Simulation summary

Within HSE06 (relaxed in HSE06), H interstitial in an amorphous In-Ga mixed oxide (In:Ga = 3:1 by moles of metal) (mean of the values at the individual sites) (remark: a learned potential made the glass; not checked against measurements; leaves out levels buried in the valence band, so may be too shallow; some of its traps are shallow in r2SCAN, and may ionise in a larger cell) is found to have a filled Kohn-Sham defect level relative to the conduction band minimum (charge -1, as a hydroxyl beside two trapped electrons) of -0.84 eV. Within HISS, hydrogen interstitial in low-density a-InGaZnO4 with a density of 4.75 g cm⁻³ (mean of the values at the individual sites) (remark: a learned potential made the glass; not checked against measurements; leaves out levels buried in the valence band, so may be too shallow; some of its traps are shallow in r2SCAN, and may ionise in a larger cell) is found to have a filled Kohn-Sham defect level relative to the conduction band minimum (charge -1, as a hydroxyl beside two trapped electrons) of -1.35 eV. Within HSE06 hybrid DFT, an H at an O vacancy site in amorphous In Zn oxide with In and Zn in the atomic ratio 1:1 (4-site average, local environment 1 In + 3 Zn) (remark: a learned potential made the glass; not checked against measurements; leaves out levels buried in the valence band; some of its traps are shallow in r2SCAN, and may ionise in a larger cell) is found to have an ε_def − E_CBM (occupied Kohn-Sham level), q = -1 of -0.44 eV. Within HSE06 hybrid DFT, O-site vacancy in amorphous quaternary In–Ga–Zn–O, In:Ga:Zn = 2:3:1 (10 sites averaged, 1 In and 2 Ga around the O site) (remark: a learned potential made the glass; probably too shallow; leaves out levels buried in the valence band; some of its traps are shallow in r2SCAN, and may ionise in a larger cell) is found to have an ε_def − E_CBM (occupied Kohn-Sham level), q = 0 of -1.76 eV. Within HSE06 hybrid DFT, an H at an O vacancy site in amorphous Ga Zn oxide with Ga and Zn in the atomic ratio 1:2 (7-site average, local environment 1 Ga + 3 Zn) (remark: a learned potential made the glass; not checked against measurements; leaves out levels buried in the valence band; some of its traps are shallow in r2SCAN, and may ionise in a larger cell) is found to have an ε_def − E_CBM (occupied Kohn-Sham level), q = -1 of -1.30 eV. Within r2SCAN meta-GGA, O-site vacancy in amorphous quaternary In–Ga–Zn–O, In:Ga:Zn = 1:3:2 (mean of the values at the individual sites) (remark: a learned potential made the glass; probably too shallow; leaves out levels buried in the valence band, so may be too shallow) is found to have an ε_def − E_CBM (occupied Kohn-Sham level), q = 0 of -1.16 eV. H interstitial in an amorphous In-Ga mixed oxide (In:Ga = 1:2 by moles of metal) (mean of the values at the individual sites) was studied in DD-PBE0 (remark: a learned potential made the glass; not checked against measurements; leaves out levels buried in the valence band, so may be too shallow; some of its traps are shallow in r2SCAN, and may ionise in a larger cell), where its filled Kohn-Sham defect level relative to the conduction band minimum (charge -1, as a hydroxyl beside two trapped electrons) equals -2.20 eV. Within HSE06 hybrid DFT, an O vacancy holding one H in amorphous In2O3 (mean over 4 sites with 3 In around the site) (remark: a learned potential made the glass; not checked against measurements; leaves out levels buried in the valence band; some of its traps are shallow in r2SCAN, and may ionise in a larger cell) is found to have an ε_def − E_CBM (occupied Kohn-Sham level), q = -1 of -0.32 eV. Within HSE06 hybrid DFT, O-site vacancy in amorphous quaternary In–Ga–Zn–O, In:Ga:Zn = 3:1:1 (6 sites averaged, 2 In and 2 Zn around the O site) (remark: a learned potential made the glass; probably too shallow; leaves out levels buried in the valence band; some of its traps are shallow in r2SCAN, and may ionise in a larger cell) is found to have an ε_def − E_CBM (occupied Kohn-Sham level), q = 0 of -0.88 eV. Within HSE06 (relaxed in HSE06), interstitial H in amorphous In-Ga oxide (In:Ga = 1:5) (mean over sites) (remark: a learned potential made the glass; not checked against measurements; leaves out levels buried in the valence band, so may be too shallow; some of its traps are shallow in r2SCAN, and may ionise in a larger cell) is found to have a filled Kohn-Sham defect level relative to the conduction band minimum (charge -1, as a hydroxyl beside two trapped electrons) of -1.68 eV. an H at an O vacancy site in amorphous Ga Zn oxide with Ga and Zn in the atomic ratio 5:1 (17-site average, 3 Ga around the site) was studied in HSE06 hybrid DFT (remark: a learned potential made the glass; not checked against measurements; leaves out levels buried in the valence band), where its ε_def − E_CBM (occupied Kohn-Sham level), q = -1 equals -1.93 eV. an H at an O vacancy site in amorphous Ga Zn oxide with Ga and Zn in the atomic ratio 2:1 (mean of the values at the individual sites) was studied in HSE06 hybrid DFT (remark: a learned potential made the glass; not checked against measurements; leaves out levels buried in the valence band, so may be too shallow; some of its traps are shallow in r2SCAN, and may ionise in a larger cell), where its ε_def − E_CBM (occupied Kohn-Sham level), q = -1 equals -1.74 eV.